Calculated properties

At the DFT-r2SCAN level, B for Si in plane 1 (site 3, with 2 Ti, 2 Ge and 2 Si as neighbours) at a contact of amorphous Ti0.33(Si,Ge)0.67 on Si0.5Ge0.5, sample 4 shows a change in volume relative to the undoped structure of -9.79 Å3, a residual energy following removal of the dopant impurity of 0.00046 eV and an unsigned residual change in volume following dopant removal of 0.082 Å3.